Calculated properties

Ga4AlBN6 in R3, no. 146
functional: DFT-PBEsol
bulk modulus K: 209 GPa

Mn7Ni in I4/mmm
functional: DFT-r2SCAN
remark: not the ground state; doubtful
heat of formation: 0.47 eV per atom

NiPd4In in Cmmm, no. 65
functional: DFT-HSE06
net magnetization: 0.17 μB per atom

SrCd2Hg6 in Immm, no. 71
functional: DFT-HSE06
calculated band-gap energy: 0.00 eV

HfSnO4 in Pmn2_1, no. 31, ε_[001] = +1%, uniaxial
functional: HSE06@PBE
calculated min. direct gap: 4.103 eV

ZrNI (zirconium nitride iodide), two-dimensional crystal, in the unit cell of UNI
functional: PBEsol+U
CBM depth below vacuum: 4.95 eV

corundum-type In2O3 in R-3c, +0.75% shear strain between [0001] and [1-100]
functional: DFT-PBEsol
calculated min. direct gap: 1.141 eV
measured: unstrained In2O3 (cubic, Ia-3): band gap 2.8 eV (direct)

ordered Sn0.375Ge0.625Se in Cm, no. 8, Cm ordered phase, 25% dissimilar pairs
functional: rev-vdW-DF2
calculated band-gap energy: 0.54 eV